First-principles data

When In5PAs4 (Imm2) (+2.25% biaxial strain in the (100) plane, other dimensions held) is calculated with vdW-DF-cx, the total energy per atom referenced to zero strain is 11.12 meV atom⁻¹ and the average in-plane stress (tensile positive) is 2.638 GPa.

We ran PET-MAD-S 1.6 (machine-learned potential) on cotunnite hafnia (Pnma, No. 62) (-1% [010] uniaxial strain) and found that its total energy per atom referenced to zero strain is 0.849 meV atom⁻¹ and its uniaxial stress (tension positive) is -2.860 GPa.

When Sb2Te3 (antimony(III) telluride) (R-3c, No. 167) (-2% [1-100] uniaxial strain) is calculated with r²SCAN, the total energy per atom referenced to zero strain is -16.50 meV atom⁻¹ and the uniaxial stress (tension positive) is 0.241 GPa.

We ran r²SCAN on calcium ferrite-type CaAl2O4 (Pnma, No. 62) (+3% equibiaxial strain in (001)) (remark: doubtful) and found that its total energy per atom referenced to zero strain is 19.54 meV atom⁻¹.

When B6LaY2 (R-3m, No. 166) ((0001) biaxial strain, ε_∥ = +3%, ε_⊥ = 0) is calculated with mBEEF (remark: doubtful), the total energy per atom referenced to zero strain is 17.90 meV atom⁻¹.

When Ag2PdSn (P21/m) (+3% shear strain between [010] and [100]) is calculated with PET-OMAD-S (machine-learned potential), the total energy per atom referenced to zero strain is 0.519 meV atom⁻¹ and the τ_shear is 0.317 GPa.

When Ge2H2S3 (R-3, No. 148) (-0.75% equibiaxial strain in (0001)) is calculated with r²SCAN+D3(BJ), the total energy per atom referenced to zero strain is 0.217 meV atom⁻¹ and the average in-plane stress (tensile positive) is -0.135 GPa.

We ran MACE-MPA-0 (machine-learned potential) on TiSn3O8 (Immm) (-2% biaxial strain in the (001) plane) and found that its total energy per atom referenced to zero strain is 14.92 meV atom⁻¹ and its average in-plane stress (tensile positive) is -10.40 GPa.

We ran SevenNet-0 (machine-learned potential) on AuCsTe3U (Cmcm, No. 63) (+1.2% equibiaxial strain in (010)) and found that its total energy per atom referenced to zero strain is 1.143 meV atom⁻¹ and its average in-plane stress (tensile positive) is 0.404 GPa.

We ran r²SCAN on CGe6PbSi6 (Cm, No. 8) (-0.5% equibiaxial strain in (001)) and found that its total energy per atom referenced to zero strain is 0.643 meV atom⁻¹ and its average in-plane stress (tensile positive) is -0.953 GPa.

We ran SevenNet-l3i5 (machine-learned potential) on Zr4Ir4FeCoNi2Al4 (I-42m) (+3% biaxial strain in the (001) plane) and found that its total energy per atom referenced to zero strain is 1.570 meV atom⁻¹ and its average in-plane stress (tensile positive) is 0.128 GPa.

When Al5As4Sb (Imm2) (+3.6% biaxial strain in the (001) plane) is calculated with PET-MAD-S 1.6 (machine-learned potential), the total energy per atom referenced to zero strain is 18.14 meV atom⁻¹ and the average in-plane stress (tensile positive) is 3.264 GPa.

When Bi2O2Te (bismuth oxytelluride) (I4/mmm, No. 139) (+0.8% equibiaxial strain in (100)) is calculated with PET-OMAD-S (machine-learned potential), the total energy per atom referenced to zero strain is 1.033 meV atom⁻¹ and the average in-plane stress (tensile positive) is 0.960 GPa.

When ZrAl3-type Pd3In (I4/mmm) (+1% biaxial strain in the (001) plane, other dimensions held) is calculated with GGA-PBEsol, the total energy per atom referenced to zero strain is 3.331 meV atom⁻¹ and the average in-plane stress (tensile positive) is 3.382 GPa.

We ran GGA-PBEsol on wurtzite-stannite copper cadmium germanium sulfide ((010) biaxial strain, ε_∥ = +1%, ε_⊥ = 0) and found that its total energy per atom referenced to zero strain is 1.992 meV atom⁻¹ and its average in-plane stress (tensile positive) is 1.791 GPa.

When CIn2S (I-42d, No. 122) (+1.5% [110] uniaxial strain) is calculated with MACE-MPA-0 (machine-learned potential), the total energy per atom referenced to zero strain is 0.946 meV atom⁻¹ and the uniaxial stress (tension positive) is 0.953 GPa.

When a nanosheet of FIPb (in-plane uniaxial ε = +2%, ⊥ shortest lattice translation) is calculated with GGA-PBEsol, the total energy per atom referenced to zero strain is 1.353 meV atom⁻¹ and the σ_2D (uniaxial, tensile positive) is 0.862 N/m.

When Ge2MoSi6W3 (Pm, No. 6) (+2% [010] uniaxial strain) is calculated with MACE-MPA-0 (machine-learned potential), the total energy per atom referenced to zero strain is 8.471 meV atom⁻¹ and the uniaxial stress (tension positive) is 9.617 GPa.

When monoclinic cadmium metasilicate (uniaxial ε_[010] = +2%, ε_⊥ = 0) is calculated with GGA-PBEsol, the total energy per atom referenced to zero strain is 3.204 meV atom⁻¹ and the uniaxial stress (tension positive) is 3.850 GPa.

We ran GFN1-xTB (tight binding) on Bi3SbSe2Te4 (Pm, No. 6) (+2% equibiaxial strain in (010)) and found that its total energy per atom referenced to zero strain is 5.066 meV atom⁻¹ and its average in-plane stress (tensile positive) is 1.244 GPa.

We ran r²SCAN on As2Ga3InSb2 (P3m1, No. 156) (+3.6% [1-100] uniaxial strain) and found that its total energy per atom referenced to zero strain is 8.378 meV atom⁻¹ and its uniaxial stress (tension positive) is 2.737 GPa.

We ran PET-OMAD-S (machine-learned potential) on perovskite bismuth indate (Pna21, No. 33) (uniaxial ε_[010] = +1.6%, ε_⊥ = 0) and found that its total energy per atom referenced to zero strain is 1.925 meV atom⁻¹ and its uniaxial stress (tension positive) is 2.731 GPa.

We ran GGA-PBEsol on Sr6Ca6SnSi5 (P-6) (+0.75% biaxial strain in the (0001) plane) and found that its total energy per atom referenced to zero strain is 0.721 meV atom⁻¹ and its average in-plane stress (tensile positive) is 0.559 GPa.

We ran PET-OMat-S (machine-learned potential) on PuGe (Pnma) (+1% biaxial strain in the (100) plane) (remark: doubtful: it relaxed to a cell whose proportions differ from the given one's by over 8%) and found that its total energy per atom referenced to zero strain is 1.185 meV atom⁻¹ and its average in-plane stress (tensile positive) is 0.790 GPa.